Computed values

An O atom (bonded to 2 In and 1 Ga; 3.05 Å from the defect) at an O vacancy holding one H (charge +1; as H on metal; the missing O was bonded to 1 In, 1 Ga and 1 Zn; nearest metals Ga at 1.8 Å, Zn at 1.9 Å, In at 2.2 Å, Zn at 3.2 Å and Ga at 3.2 Å) in amorphous InGaZnO4 (cooled at 270 K/ps) was studied in LAK on r2SCAN geometries (remark: such values missed their lab check; a learned potential made the glass), where its NQCC C_Q for ¹⁷O equals 4.33 MHz.